HSE06 hybrid DFT predicts that Zr2N in #141 (+1.5% biaxial strain parallel to (001)) (remark: without LO-TO splitting) has a maximum zone-center phonon frequency (no LO-TO splitting) of 546 cm^-1.